ZrVSb2Cl2, sheet by AM05 => computed band gap 0.00 eV
NaLiMn3O6 (C2), +3% uniaxial strain along [100], other dimensions held by GGA-PBEsol => magnetic moment 0.45 μB/atom
Al2AsSb (R3m), -0.8% biaxial strain in the (0001) plane by GGA-PBE (remark: without LO-TO splitting) => highest-frequency Γ mode without LO–TO splitting 349 cm-1
tetragonal tungstic oxide (P4/nmm), +1.5% equibiaxial strain in (001), other strain components zero by GGA-PBEsol (remark: without LO-TO splitting) => highest-frequency Γ mode without LO–TO splitting 970 cm-1
LaYPt4Si4 (Cmmm), +0.5% [100] uniaxial strain by GGA-PBEsol => D(E) averaged from about 0.2 eV below to about 0.2 eV above E_F 0.355 states/eV per atom, energy difference ΔE with respect to the unstrained lattice 0.038 meV/atom, stress along the uniaxial loading direction (positive for tension) 0.340 GPa
GaTe (gallium monotelluride), nanosheet, ΔL/L_0 = +6% along the in-plane direction orthogonal to a shortest lattice vector, other dimensions clamped by HSE06@PBE => computed band gap 1.51 eV
Si2C3 (Imma), 3 GPa by GGA-PBEsol => longest C bond length in the first coordination shell 1.723 Å, ΔV/V -1.353 %
Cu2GePAs (P4mm), constrained to the Cu2PbPAs lattice by GGA-PBE (remark: doubtful) => D(E) averaged from about 0.2 eV below to about 0.2 eV above E_F 0.469 states/eV per atom